ordered CdS0.75Se0.25 (space group I4/mmm) / PBEsol / V/N 20.3 Å³ per atom
Y2InC (space group R-3m) / LDA (remark: doubtful: the average over energy may be far from the value at the Fermi level itself, and can even change the other way) / density of states N(E) averaged over approximately E_F ± 0.2 eV 0.745 states/eV per atom